First-principles data

Q: What does RPBE ΔSCF on r2SCAN+rVV10 geometries give for a surface Co atom (bonded to 9 Co, and to Mo of the adsorbate; 0.1 Å below the adsorbate-free surface's top heavy atom) beside reacted MoOCl4 (split into Cl2MoO (on Co) and 2 × Cl (on Co)) on bare (0001)-oriented cobalt surface (adsorbed at a surface density of 1.19 × 10¹⁴ per cm²) (remark: its lab check passed, but had no case like this; other products may be lower; about the mean of a spin-split line)?
A: The Co 2p3/2 core-level shift with respect to the substrate line is 0.33 eV.